First-principles data

Nd₇Pt₃ [P6₃mc] / r2SCAN / mean atomic volume 29 Å3/atom
Cs₃NaU₃S₈ [R-3m] / r2SCAN+rVV10 / m_h* (ab plane) 7.5 m_0